| formula | symmetry | system | functional | remark | result |
|---|---|---|---|---|---|
| pristine C54 TiSi2(001) | - | C atom (bonded to H and 2 C; one of 4 alike) of intact adsorbed CoCp2, coverage 0.64 per nm² | RPBE ΔSCF on r²SCAN+rVV10 geometries | its lab check passed, but had no case like this; the thin slab distorts; the surface is metastable, as it has a lower form; partly dissociated, with a bond stretched by over 18%; a charge-transfer final state, so the main line may lie higher | BE(C 1s) relative to the Fermi edge with single-line experimental calibration 283.71 eV |
| gas-phase SiHClBr2 fragmenting into SiHBr2 and atomic chlorine | - | - | CCSD(T)//ωB97X-D3(BJ) | not checked against measurements | BDE at 0 K 4.61 eV |
| substitutional Mo at the Al site of the Σ5 (310)[001] symmetric tilt grain boundary in CsCl-type RuAl | - | one solute atom per 0.84 nm² | r2SCAN | not checked against measurements | E_seg,min (from a substitutional site in bulk RuAl, negative if bound) 0.42 eV |
| vacuum-separated HfO2 (111) slab containing 5 cation planes and constructed from the non-centrosymmetric orthorhombic structure (space group Pca2_1) | - | polar axis c, with 1 H2O taken up on each face per 45 Å² cell | one-shot HSE06 on r²SCAN+rVV10 orbitals and geometries | this method missed its lab check; sensitive to the arrangement of H; the k-mesh can miss a band edge | ionization energy (IE) from the bulk VBM at the face with positive polarization charge 7.05 eV; bulk-based ionization potential (IP) of the negative polar face 9.10 eV |
| a-SiO2 (4.1 OH/nm²) | - | reaction BuCCH → C6H10(HO)* (in which the surface's Si-O bond parts, with what it took from the surface in brackets; BuCCH = 1-hexyne), 1.45 nm² cell, gas at 10 Pa | transition-state theory on r²SCAN+rVV10 | this method missed its lab check on sticking probabilities; one patch of a glass that a learned potential made; the slab has a lower form; with estimated vibrations | base-10 logarithm of the Arrhenius A factor for reaction from the adsorbed precursor state in s⁻¹ at 250 °C 11.5; log10 of the first-order rate constant for reaction of the adsorbed species, in s⁻¹, at 250 °C -10.3 |
| NH adsorbed on Al-terminated θ-CuAl2(001) | - | - | rev-vdW-DF2 | - | shortest N–Al bond length between adsorbate and surface 1.93 Å; internal N-H bond length of the adsorbate 1.03 Å |
| gas-phase ion-pair formation e⁻ + NHEt → MeCH=NH⁺ + H⁻ + e⁻ | - | parent molecule: ethylaminyl radical | ωB97M-V//ωB97X-D3(BJ) | not checked against measurements | thermochemical threshold at 0 K 9.74 eV |
| OH adlayer on the Si-terminated IrSi(011) surface (axes b < a < c) | - | 1.57 nm² cell | rev-vdW-DF2 | the surface itself rearranges | work function at a coverage of 10.2 per nm² 5.03 eV; layer-averaged Bader charge of the adsorbates at a surface density of 10.2 nm⁻² -0.76 e |
| isolated neutral Fe–Tl diatomic system | - | lowest electronic state found, spin-unrestricted | scalar-relativistic LDA | unlike r2SCAN's | excess of α over β electrons at an interatomic distance of 1 Å 1; excess of α over β electrons at an interatomic distance of 1.2 Å 3; excess of α over β electrons at an interatomic distance of 1.6 Å 1 |
| Cu2O(100) with 5.6 bridging OH/nm² (model of native copper oxide) | - | reaction [C2H3O2]* + Ru(tmm)(CO)3 → [C2H3O2]Ru(tmm)(CO)2* + CO (Ru(tmm)(CO)3 = tricarbonyl(trimethylenemethane)ruthenium) at a full inhibitor layer of acetic acid (bound by AcOH + OH* → C2H3O2* + H2O; 5.6 per nm²), 1.43 nm² cell | HSE06-D3(BJ)//r²SCAN+rVV10 | not checked against measurements; the separated products may be too high | overall energy change of reaction from isolated reactants to isolated products 0.99 eV |
| B3 AlAs | - | P_Al defect, charge +2, no free-carrier scattering | r²SCAN + T-matrix and Boltzmann transport | this method missed its lab check on dopants that give free carriers; the defect's scattering is probably a little low | κL at 300 K with 1 × 10¹⁷ defects/cm³ 100 W/(m K); phonon heat conductivity for 1 × 10¹⁸ defects per cubic centimetre at 300 K 99.4 W/(m K); kL (300 K, defect conc. 1e19 cm⁻³) 91.1 W/(m K); lattice thermal conductivity at 300 K for a defect concentration of 1 × 10²⁰ cm⁻³ 58.9 W/(m K); κph (T = 300 K, n_def = 1 × 10²¹ cm⁻³) 25.9 W/(m K) |
| F-Si(111) surface with each top Si atom singly terminated | - | etch step (*Si)2SiF2 + H2O(g) → (*Si)SiF2(OH) + *SiH (H2O breaking the Si-Si back bond; once the site has reacted with 1 F2), 1.15 nm² cell | RPBE//r²SCAN+rVV10 | r2SCAN+rVV10 missed its lab check on barriers; a higher saddle may lie on the way; an adsorbed atom starts beneath the surface; other bonds change too; the saddle covers only a later part of the step; the saddle covers only part of the step | backward activation energy Ea,b 1.36 eV |
| zincblende SiGe | - | Vac_Si defect, an ordered alloy, charge -3, spin 1/2, about C2v symmetry, nucleus: Si with 4 Ge at 2.40 to 2.42 Å, 6.32 Å from the atom with the most spin, mean of 2 alike | r²SCAN on HSE06 geometries | the isotropic part lacks core polarization | Si-29 contact hyperfine constant -14.2 MHz; axial component b of the ²⁹Si hyperfine tensor (A∥ = a + 2b) -2.21 MHz |
| clean Ru(0001) surface | - | reaction [C4H7O]* + Hf(OtBu)4 → OtBu* + [C4H7O]Hf(OtBu)3* (Hf(OtBu)4 = tetrakis(tert-butoxo)hafnium) at a full inhibitor layer of butanal (bound by butanal → C4H7O* + ½ H2; 3.8 per nm²), less one molecule per cell,, 1.57 nm² cell | optB88-vdW//r²SCAN+rVV10 | not checked against measurements | apparent activation energy relative to the separated reactants 1.07 eV; transition-state energy relative to the adsorbed state 2.64 eV; reaction energy from the separated reactants to the adsorbed products -0.81 eV |
| CH3NH2 adsorbed on the (111) facet of NiSi2 with Si as the terminating layer | - | - | r²SCAN+rVV10//rev-vdW-DF2 | the same calculation in rev-vdW-DF2 missed its lab check on binding energies | harmonic free energy of adsorption at 10 Pa and 200 °C -0.01 eV; harmonic free energy of adsorption at 10 Pa and 300 °C 0.24 eV; harmonic free energy of adsorption at 10 Pa and 400 °C 0.48 eV |
| Sc_Ga–V_N complex at the 180° (21-30) domain wall in wurtzite GaN | - | an IDB* with a kink every 2½ cells, whose step moves those kinks, charge +1, defect at (0.333, 0.667, 0) and (0.333, 0.667, -0.5) of the non-polar parent's cell, one defect per 87 Å² of wall | HSE06 on r²SCAN+rVV10 geometries | not checked against measurements; uncorrected for its images' field, which can attract the wall | barrier to the wall stepping through the defect in the more favourable direction 0.568 eV; domain-wall step barrier through the defect, harder direction 0.583 eV; overall barrier to wall passage through the defect, lower-barrier direction 1.561 eV; overall migration barrier of the domain wall past the defect in the harder direction 1.573 eV |
| amorphous InGaZnO4 of low density (5.53 g/cm³) | - | 96 O atoms, defect-free, quenched sample 8 | r2SCAN | not checked against measurements; a learned potential made the glass | initial-state contribution to the oxygen 1s binding-energy shift, averaged over the 8 sites bonded to 2 indium and 1 zinc atoms and referenced to the average of all oxygen sites -0.34 eV; initial-state contribution to the oxygen 1s binding-energy shift, averaged over the 3 sites bonded to 2 indium and 2 zinc atoms and referenced to the average of all oxygen sites -0.22 eV; average initial-state O 1s binding energy shift of the 3 atoms coordinated by 3 In, relative to the average over all O atoms -0.43 eV; initial-state contribution to the oxygen 1s binding-energy shift, averaged over the 3 sites bonded to 3 indium and 1 gallium atoms and referenced to the average of all oxygen sites 0.23 eV; initial-state contribution to the oxygen 1s binding-energy shift, averaged over the 8 sites bonded to 3 indium and 1 zinc atoms and referenced to the average of all oxygen sites -0.15 eV; average initial-state O 1s binding energy shift of the 3 atoms coordinated by 4 In, relative to the average over all O atoms -0.03 eV |
| Pt | Fm-3m | C trapped at a vacancy, C next to 5 Pt, including the vacancy's formation, C taken from CH4 with release of H2 | PBEsol on rescaled r²SCAN geometries | not checked against measurements; run without spin, though r2SCAN would give the crystal moments | heat of solution without zero-point correction 3.63 eV; solution energy including r2SCAN zero-point energy 3.08 eV |
| Zr2Ni2Sn | P4/mbm | r2SCAN structure | r2SCAN | - | specific Sharvin conductance, (001) plane 0.716 ×10¹⁵ S/m²; specific Sharvin conductance, (100) plane 0.281 ×10¹⁵ S/m²; specific Sharvin conductance, (110) plane 0.268 ×10¹⁵ S/m²; specific Sharvin conductance, (101) plane 0.656 ×10¹⁵ S/m²; specific Sharvin conductance, (111) plane 0.610 ×10¹⁵ S/m² |
| adsorbate-free (111) surface of CoSi2 with Si/Co/Si as its top three atomic layers | - | surface Co atom (bonded to 7 Si, and to Br of the adsorbate; 0.5 Å below the adsorbate-free surface's top heavy atom) beside adsorbed atomic Br, coverage 0.91 per nm² | r²SCAN+rVV10 | - | shortest Co–Si bond length 2.30 Å; maximum bond distance r_max(Co–Si) 2.38 Å; Co–Br bond length to the adsorbate 2.51 Å |
| β-Si3N4 | P63/m | P_N defect, on the N site with 3 Si neighbours at a mean 1.74 Å, net spin 0 μB at charge 0 and 1 μB at charge -1 | HISS + one-dimensional multiphonon theory with HSE06 coupling | one charge is never the lowest (negative U); the carrier changes its orbital on the way; such values missed their lab check badly, and real capture can be far faster | direct multiphonon electron capture cross-section at 300 K, charge state 0 5.3e-16 cm² |
| adsorbate-free monoclinic ZrO2(-111) surface | - | ordered monolayer of the phosphonic acid C10H6F17O3P (R-PO(OH)2 → RPO3H* + H*, R = 1H,1H,2H,2H-perfluorodecyl, H* on a surface anion), 2.25 molecules per nm², 1 per cell | BEEF-vdW on rev-vdW-DF2 geometries | not checked against measurements; protons moved, so the layer isn't quite the equation's product | per-molecule reaction energy ΔEr (from the uncoated surface and gaseous reactant, ΔEr < 0 favorable) -3.61 eV |
| wurtzite Al0.75Sc0.25N with Lu on 12.5% of the cation sites | - | stress-free, one quasi-random Al30Sc12Lu6N48 cell, single domain | r²SCAN+rVV10 | - | clamped-ion e33 -0.48 C/m2; internal-strain term of e33 3.13 C/m2; C33 (clamped-ion) 355 GPa |
| one Li atom on free-standing monolayer 1T-PtSe2 with two Se vacancies, one in each face and as close as they can be | - | - | RPBE on r²SCAN+rVV10 geometries | not checked against measurements; may not be converged | permeation barrier across the sheet, referenced to the landing site 0.99 eV |